{"compound": "NaAlSe2", "space_group": "I-42d, no. 122", "method": "GGA-PBEsol", "E_f [eV atom⁻¹]": -1.00}
{"compound": "SrRuPb2O6", "space_group": "P2_1/c, no. 14", "system": "(001) surface plane, 16.6 Å thick", "method": "GGA-PBEsol", "DOS near E_F (about ±0.2 eV) [states/eV per atom]": 0.354, "spin polarization P close to the Fermi level [%]": 0.60, "largest single-site spin moment (m_max) [Bohr magnetons]": 1.019}
{"compound": "TaCo5Cu2", "space_group": "I4/mmm, no. 139", "method": "GGA-PBEsol", "remark": "doubtful: it relaxed to a cell whose proportions differ from the given one's by over 8%", "cell volume per atom [Å^3/atom]": 11.3}
{"compound": "SnGe2SSe2", "space_group": "P3m1, no. 156", "system": "V_Sn^{0} defect (next to 6 Se), periodic cell with 36 atoms", "method": "GGA-PBEsol", "remark": "doubtful: it relaxed to a cell whose proportions differ from the given one's by over 8%", "calculated highest occupied to lowest unoccupied eigenvalue gap [eV]": 0.000}
{"compound": "Ba2Nb13ZnO18", "space_group": "Fmm2", "method": "BEEF-vdW", "DOS near E_F (about ±0.4 eV) [states/eV per atom]": 0.311}
{"compound": "SrAu4Sn", "space_group": "F-43m, no. 216", "system": "Ni_Au defect, 1-in-16 replacement", "method": "HSE06", "remark": "doubtful: a hybrid seldom loses a moment, so this one has probably kept a false state from its start", "calculated highest occupied to lowest unoccupied eigenvalue gap [eV]": 0.000, "total spin moment per cell [Bohr magnetons]": 0.000, "largest single-site spin moment (m_max) [Bohr magnetons]": 0.001}
{"compound": "Zr8C3N2", "space_group": "C2/m", "system": "neutral C interstitial, 26-atom cell, from the pure elements", "method": "HSE06", "remark": "doubtful: it includes the strain energy of another functional's geometry", "formation energy E_f [eV]": -2.18}
{"compound": "ScNbCo2", "space_group": "P4/mmm, no. 123", "system": "(110) surface plane, 6.4 Å thick", "method": "r²SCAN", "magnetization M [Bohr magnetons per atom]": 0.22}
{"compound": "NbWO4", "space_group": "I4_1md, no. 109", "system": "(110) surface plane, 9.8 Å thick", "method": "r²SCAN+rVV10", "E_surf [J m⁻²]": 1.61}
{"compound": "TaW5Mo4", "space_group": "P4/mmm, no. 123", "method": "EAM (force field)", "Hill shear modulus [GPa]": 130.7, "Young's modulus (Voigt–Reuss–Hill average) [GPa]": 339.9, "C11 [GPa]": 458.4, "C12 [GPa]": 196.8, "C13 [GPa]": 196.7, "C33 [GPa]": 458.1}
{"compound": "Ba2SrIn2As4", "space_group": "P-1, no. 2", "system": "V_Ba^{0} defect, 36-atom cell, chemical potentials of the pure elements", "method": "r²SCAN+SOC", "remark": "doubtful: it includes the strain energy of another functional's geometry", "formation energy E_f [eV]": 4.10}
{"compound": "MoTi2Al3", "space_group": "Pm", "method": "PET-MAD-S 1.6 (machine-learned potential)", "remark": "doubtful: it relaxed to a cell whose proportions differ from the given one's by over 8%", "cell volume per atom [Å^3/atom]": 15.7}
{"compound": "Pt8Al", "space_group": "I4/mmm, no. 139", "system": "(100) surface plane, 8.3 Å thick", "method": "r²SCAN", "DOS near E_F (about ±0.2 eV) [states/eV per atom]": 1.125}
{"compound": "Mn4AlC2As", "space_group": "P-6m2", "system": "Si substituting for C, 1 in 8", "method": "MS0", "DOS near E_F (about ±0.4 eV) [states/eV per atom]": 0.410, "spin polarization P close to the Fermi level [%]": -18.39, "total spin moment per cell [Bohr magnetons]": 30.53, "largest single-site spin moment (m_max) [Bohr magnetons]": 2.380}
{"compound": "TaNb3V2C3", "space_group": "P3m1", "system": "neutral Nb vacancy (site 2 of 3), 36-atom cell, from the pure elements", "method": "GGA-PBEsol", "formation energy E_f [eV]": 4.74}
{"compound": "LaYO3", "space_group": "P6/mmm, no. 191", "system": "(10-11) surface plane, 4.0 Å thick", "method": "r²SCAN", "E_vac − E_VBM [eV]": 4.16}